DFT results

compound, system, method, remark, result
(001)-oriented monoclinic HfO2 after surface hydroxylation (7.6 × 10¹⁴ OH/cm² in bridging sites), "O atom (bonded to C, and to 2 Hf of the surface; accepting an H bond from O) of intact adsorbed CO2, coverage 0.95 × 10¹⁴ cm⁻²", r2SCAN ΔSCF on r2SCAN+rVV10 geometries, "its lab check passed, but had no case like this; a bond of the surface opens", "O 1s binding energy (referenced to the vacuum level of the adsorbate-free surface, calibrated to one measured line) 536.80 eV; binding energy offset of the oxygen 1s photoemission peak from the substrate's own peak 1.50 eV; initial-state contribution to the O 1s core-level shift relative to the substrate peak 0.86 eV; O 1s final-state shift vs. the substrate line 0.64 eV"
OH-terminated amorphous SiO2 (4.1 OH nm⁻²), "surface O atom (bonded to Si, and to Si of the adsorbate; 0.3 Å below the adsorbate-free surface's top heavy atom; one of 2 alike) beside the adsorbed product of the step O-H* + O-SiI3* → (O)2SiI2* + HI (earlier: SiI4 binds at O-H and loses I as HI), coverage 0.69 × 10¹⁴ cm⁻²", HSE06 ΔSCF on r2SCAN+rVV10 geometries, "its lab check passed, but had no case like this; one small patch, and a learned potential made the glass; the surface is metastable, as it has a lower form; the product may have lower forms", "O 1s binding energy (referenced to the vacuum level of the adsorbate-free surface, calibrated to one measured line) 538.25 eV; binding energy offset of the oxygen 1s photoemission peak from the substrate's own peak 0.08 eV"
(0001)-oriented α-Al2O3 with its surface hydroxylated to 15.3 bridging OH per nm², "surface O atom (bonded to 2 Al, and to Ni of the adsorbate; accepting an H bond from O; 0.1 Å below the adsorbate-free surface's top heavy atom) beside the adsorbed product of the step O-H* + NiCp2 → O-Ni(C5H5)* + CpH, coverage 0.73 × 10¹⁴ cm⁻²", PBEsol ΔSCF on r2SCAN+rVV10 geometries, "its lab check passed, but had no case like this; the product may have lower forms", "O 1s binding energy (referenced to the vacuum level of the adsorbate-free surface, calibrated to one measured line) 533.06 eV; binding energy offset of the oxygen 1s photoemission peak from the substrate's own peak -1.28 eV"